Computed values

## Y2PtSn in P21/m, (100) surface, Y-terminated, with Y and PtSn beneath
r2SCAN results
mean of the two principal surface stresses (tension positive): 1.1 N/m

## B1 MgO, vacancy-hydrogen pair (v_O–H_i)
PBE0 results
remark: the atom fills the vacancy
charge-state transition level (3+/+) referenced to the VBM: 1.18 eV

## SrIn4 in I4/mmm, dilute Mn solute
r2SCAN results
E_sol at the solubility limit: 0.27 eV

## ordered BaHf0.125Ti0.875O3 in I4mm, neutral missing oxygen atom (v_O), site 8d at 0.25 0 0.12, O-rich
r2SCAN results
unrelaxed defect formation energy: 6.37 eV

## antifluorite Rb2Se in Fm-3m, (110) surface, terminated by half a layer of Rb2Se, with Rb2Se beneath, from the bulk band edges
r2SCAN+rVV10 results
E_vac − E_VBM: 3.7 eV

## CuInHfS4 in Imma, nitrogen on the sulfur site (N_S), site 8h at 0 0.01 0.25, in the growth that favours it most
r2SCAN with HSE06 band edges results
formation energy E_f of the defect with charge +1 for a Fermi level at the top of the valence band: 2.04 eV
formation energy E_f of the defect with charge -1 for a Fermi level at the top of the valence band: 2.32 eV

## BeSiAsP in Cc, carbon on the arsenic site (C_As)
r2SCAN with HSE06 band edges results
charge-state transition level (0/-) referenced to the VBM: 0.05 eV
charge-state transition level (0/-) under the CBM: 1.66 eV

## ordered Mg0.125Zn0.875O in P3m1, diffusion of interstitial oxygen, path: the easiest
r2SCAN on a learned potential's paths results
migration barrier: 1.20 eV

## Cu10Hg3Zn2Sn5S20 in C2, (001) surface, ending in half a plane of Hg over S, Cu, S, Sn, S, Cu, S, Hg, S, Cu, S, Sn and S, from the bulk band edges
HSE06 results
E_vac − E_VBM: 5.5 eV

## PtTiS4 in P2/m
HSE06 results
calculated electronic band gap of a single layer: 1.32 eV

## ordered PbZr0.5Ti0.5O3 in P4mm, cobalt on the zirconium site (Co_Zr)
r2SCAN with HSE06 band edges results
remark: further charges may be stable
charge-state transition level (+/-) referenced to the VBM: 0.49 eV
charge-state transition level (+/-) under the CBM: 2.98 eV
charge-state transition level (-/2-) referenced to the VBM: 1.72 eV
charge-state transition level (-/2-) under the CBM: 1.76 eV
charge-state transition level (2-/3-) referenced to the VBM: 3.17 eV
charge-state transition level (2-/3-) under the CBM: 0.30 eV

## Cu2CdSiTe2S2 in Fmm2, indium on the cadmium site (In_Cd)
DD-RSH-CAM results
charge-state transition level (+/0) referenced to the VBM: 0.81 eV
charge-state transition level (+/0) under the CBM: 0.50 eV
charge-state transition level (0/-) referenced to the VBM: 0.92 eV
charge-state transition level (0/-) under the CBM: 0.39 eV

## Zn4V2O9 in P21, chlorine on the oxygen site (Cl_O), site 2a at 0.01 0.18 0.08
r2SCAN with HSE06 band edges results
charge-state transition level (+/0) referenced to the VBM: 2.85 eV
charge-state transition level (+/0) under the CBM: 1.14 eV

## AgBS2 in R3c, missing sulfur atom (v_S), site 18b at 0.04 0.25 0.64, in the growth that favours it most
r2SCAN with HSE06 band edges results
formation energy E_f of the defect with charge +2 for a Fermi level at the top of the valence band: 1.76 eV
formation energy E_f of the defect with charge +1 for a Fermi level at the top of the valence band: 2.22 eV
formation energy E_f of the defect with charge 0 for a Fermi level at the top of the valence band: 2.08 eV
formation energy E_f of the defect with charge -1 for a Fermi level at the top of the valence band: 4.55 eV
formation energy E_f of the defect with charge -2 for a Fermi level at the top of the valence band: 7.47 eV

## Bi2Cu2O2TeS in P4mm, (100) surface, BiCuOS-terminated, with BiCuOTe beneath
r2SCAN results
work function φ: 3.9 eV

## Nb3Sb in Pm-3n, (110) surface, ending in half a plane of Sb over Nb
r2SCAN results
work function φ: 4.3 eV